crystal & symmetry & case & functional & remark & result \\
\hline
Cr7Se8 & C2/m & tellurium substitutional on selenium (site 1 of 3), substituted fraction x = 1/16 & DFT (PBEsol) & - & DOS near E_F (about ±0.4 eV) 0.616 states/eV per atom; spin polarization around the Fermi energy 7.43 %; total magnetic moment per cell 7.302 μ_B; largest local spin magnetic moment μ_spin 3.037 μ_B \\
Sn3InCuAu & P3m1 & arsenic substitutional on tin (site 4 of 6), substituted fraction x = 1/18 & DFT-LDA & - & DOS near E_F (about ±0.4 eV) 0.400 states/eV per atom \\
β-molybdenum digermanide & - & manganese substitutional on germanium, dopant: Mn, 25% & WC & - & DOS near E_F (about ±0.4 eV) 0.604 states/eV per atom; spin polarization around the Fermi energy 42.17 %; total magnetic moment per cell 3.023 μ_B; largest local spin magnetic moment μ_spin 2.981 μ_B \\
VTi9Si6 & P312 & neutral vanadium interstitial, periodic cell with 32 atoms & HSE12s & - & DOS near E_F (about ±0.4 eV) 0.442 states/eV per atom \\
Ni11HfP & C2/m & neutral nickel vacancy defect (next to 8 Ni and 2 P), periodic cell with 26 atoms & HISS & - & DOS near E_F (about ±0.4 eV) 0.504 states/eV per atom \\
NbNi5 & F-43m & W substituting for Nb, 1 in 4 & DFT (PBEsol) & - & DOS near E_F (about ±0.4 eV) 0.889 states/eV per atom \\
Nb2S & P4/nmm & - & r2SCAN meta-GGA & - & DOS near E_F (about ±0.4 eV) 0.542 states/eV per atom \\
SrMg2PtGe & I4mm & In substituting for Mg, 1 in 10 & optPBE-vdW & - & DOS near E_F (about ±0.4 eV) 0.426 states/eV per atom \\
Ni2NdB2C & I4/mmm & neutral neodymium vacancy defect, periodic cell with 30 atoms & BEEF-vdW & doubtful: the cells may be in different spin or electronic states, so their differences needn't come from the stated change & DOS near E_F (about ±0.4 eV) 0.784 states/eV per atom; spin polarization around the Fermi energy 63.32 % \\
SnV5 & Cmmm & - & AM05 & - & DOS near E_F (about ±0.4 eV) 0.982 states/eV per atom \\
AlRu2W & Fm-3m & - & SG4 & - & DOS near E_F (about ±0.4 eV) 1.032 states/eV per atom \\
PbO2 (lead(IV) oxide) & Pnma & silicon substitutional on lead, substituted fraction x = 1/8 & TM & doubtful: the average over energy may be far from the value at the Fermi level itself, and can even change the other way & DOS near E_F (about ±0.4 eV) 0.297 states/eV per atom \\